{"compound": "hexagonal Sc3O", "space_group": "#182", "system": "(0001)-plane biaxial strain: +1%", "method": "v2-sregTM", "electronic DOS in a window of about ±0.2 eV centered on the Fermi energy [states/eV per atom]": 1.376}
{"compound": "tetragonal WNi4", "space_group": "#87", "system": "in the MnNi4 lattice", "method": "r2SCAN", "electronic DOS in a window of about ±0.2 eV centered on the Fermi energy [states/eV per atom]": 0.886}